Computed values

compound  space group  system  method  remark  result
AuMg3Zn2  Amm2  -  vdW-DF3-opt2  -  calculated electronic band gap 0.0 eV
CuIn4Sb4S  R3m, #160  -  HSE06 hybrid DFT  -  electronic density of states near the Fermi level (within about 0.2 eV) 0.413 states/eV per atom
IrNi7  Fm-3m  -  DFT (PBEsol)  without LO-TO splitting  highest Γ-point phonon frequency 307 cm⁻¹
CaLa2HfO6  R3, #146  -  r2SCAN meta-GGA  -  shear modulus (VRH average) 59.33 GPa; E_VRH 151.9 GPa; stiffness matrix element C11 244.7 GPa; stiffness matrix element C12 118.2 GPa; stiffness matrix element C13 65.99 GPa
CsRb2YI6  R3, #146  -  HSE06 hybrid DFT  -  calculated electronic band gap 4.7 eV
TaMnCoAl  F-43m, #216  -  DFT (PBEsol)  -  shear modulus (VRH average) 131.3 GPa; E_VRH 330.7 GPa; stiffness matrix element C11 405.5 GPa; stiffness matrix element C12 140.4 GPa; stiffness matrix element C44 130.5 GPa; ν (Hill average) 0.259
CaMg  Cmmm, #65  -  HSE12s  -  calculated electronic band gap 0.0 eV
GaAlN2  R3m, #160  -  DFT (PBEsol)  -  calculated Eg^dir 2.510 eV
Sc2Co3Al  R-3m, #166  -  r2SCAN meta-GGA  -  electronic density of states near the Fermi level (within about 0.2 eV) 1.092 states/eV per atom
antiperovskite Co3PdN  -  -  DFT (PBEsol)  -  cell volume per atom 10 Å³/atom
B27 TiSi  -  +0.8% biaxial strain in the (100) plane  r2SCAN meta-GGA  -  cell volume per atom 15 Å³/atom
CdMn2TiO6  R3, #146  on the lattice of CdMn2SnO6  HSE06 hybrid DFT  -  average distance from each atom to its closest neighbor 1.975 Å; avg. NN distance at the Ti site (6 neighbors) 1.987 Å
NbTaV  Imma  +1.5% shear strain between [100] and [001]  r2SCAN meta-GGA  without LO-TO splitting  highest Γ-point phonon frequency 330 cm⁻¹
Co2CrSe4  P-42m, #111  on the lattice of Co2CrS4  vdW-DF-cx  -  net magnetization 0.2 μB/atom
MgCdSi2P4  I-4  +2.4% biaxial strain in the (001) plane  HISS  -  cell volume per atom 21 Å³/atom
In2Ga3As2Sb3  R3m, #160  -0.5% biaxial strain in the (10-10) plane  AM05  -  calculated electronic band gap 0.0 eV